Calculations on BaReH$_{9}$ in P6$_{3}$/mmc with r2SCAN yield a single-axis rms displacement u$_{rms}$ (Ba, 0 K) of 0.042 Å, a single-axis rms displacement u$_{rms}$ (Re, 0 K) of 0.036 Å and a single-axis rms displacement u$_{rms}$ (H, 0 K) of 0.151 Å.
Calculations on MnInHfS$_{3}$ in Cmcm with r2SCAN yield a single-axis rms displacement u$_{rms}$ (Mn, 0 K) of 0.052 Å, a single-axis rms displacement u$_{rms}$ (In, 0 K) of 0.057 Å, a single-axis rms displacement u$_{rms}$ (Hf, 0 K) of 0.035 Å and a single-axis rms displacement u$_{rms}$ (S, 0 K) of 0.051 Å.
Calculations on Zr$_{3}$Ni$_{4}$Bi$_{2}$Sb$_{2}$ in I$\bar{4}$2m with r2SCAN yield a single-axis rms displacement u$_{rms}$ (Zr, 0 K) of 0.034 Å, a single-axis rms displacement u$_{rms}$ (Ni, 0 K) of 0.041 Å, a single-axis rms displacement u$_{rms}$ (Bi, 0 K) of 0.031 Å and a single-axis rms displacement u$_{rms}$ (Sb, 0 K) of 0.033 Å.
With r2SCAN, we obtain for Mg$_{2}$InSbO$_{6}$ in R3 a single-axis rms displacement u$_{rms}$ (Mg, 0 K) of 0.049 Å, a single-axis rms displacement u$_{rms}$ (In, 0 K) of 0.032 Å, a single-axis rms displacement u$_{rms}$ (Sb, 0 K) of 0.028 Å and a single-axis rms displacement u$_{rms}$ (O, 0 K) of 0.052 Å.
With r²SCAN+U+rVV10, we obtain for MnPdO$_{4}$ in C2/m a single-axis rms displacement u$_{rms}$ (Mn, 0 K) of 0.036 Å, a single-axis rms displacement u$_{rms}$ (Pd, 0 K) of 0.031 Å and a single-axis rms displacement u$_{rms}$ (O, 0 K) of 0.051 Å.
With r²SCAN+rVV10, we obtain for TlCu(CO$_{3}$)(OH) in P6$_{3}$/m a single-axis rms displacement u$_{rms}$ (Tl, 0 K) of 0.043 Å, a single-axis rms displacement u$_{rms}$ (Cu, 0 K) of 0.046 Å, a single-axis rms displacement u$_{rms}$ (H, 0 K) of 0.148 Å, a single-axis rms displacement u$_{rms}$ (C, 0 K) of 0.055 Å and a single-axis rms displacement u$_{rms}$ (O, 0 K) of 0.066 Å.
Calculations on La$_{2}$CuAlS$_{5}$ in Cmc2$_{1}$ with r2SCAN yield a single-axis rms displacement u$_{rms}$ (La, 0 K) of 0.036 Å, a single-axis rms displacement u$_{rms}$ (Cu, 0 K) of 0.054 Å, a single-axis rms displacement u$_{rms}$ (Al, 0 K) of 0.052 Å and a single-axis rms displacement u$_{rms}$ (S, 0 K) of 0.051 Å.
With r²SCAN+U, we obtain for fluorite-type CoF$_{2}$ a single-axis rms displacement u$_{rms}$ (Co, 0 K) of 0.041 Å and a single-axis rms displacement u$_{rms}$ (F, 0 K) of 0.060 Å.
With r2SCAN, we obtain for Y4TiSi2O9F6 in Cmcm a single-axis rms displacement u$_{rms}$ (Y, 0 K) of 0.035 Å, a single-axis rms displacement u$_{rms}$ (Ti, 0 K) of 0.038 Å, a single-axis rms displacement u$_{rms}$ (Si, 0 K) of 0.040 Å, a single-axis rms displacement u$_{rms}$ (O, 0 K) of 0.054 Å and a single-axis rms displacement u$_{rms}$ (F, 0 K) of 0.063 Å.
With r2SCAN, we obtain for ZrPtGe in F$\bar{4}$3m a single-axis rms displacement u$_{rms}$ (Zr, 0 K) of 0.033 Å, a single-axis rms displacement u$_{rms}$ (Pt, 0 K) of 0.029 Å and a single-axis rms displacement u$_{rms}$ (Ge, 0 K) of 0.038 Å.
With r2SCAN, we obtain for Sr$_{3}$CaSn$_{4}$O$_{12}$ in Pm a single-axis rms displacement u$_{rms}$ (Sr, 0 K) of 0.040 Å, a single-axis rms displacement u$_{rms}$ (Ca, 0 K) of 0.052 Å, a single-axis rms displacement u$_{rms}$ (Sn, 0 K) of 0.029 Å and a single-axis rms displacement u$_{rms}$ (O, 0 K) of 0.058 Å.
With r2SCAN, we obtain for CuS$_{2}$ in Pnnm a single-axis rms displacement u$_{rms}$ (Cu, 0 K) of 0.050 Å and a single-axis rms displacement u$_{rms}$ (S, 0 K) of 0.052 Å.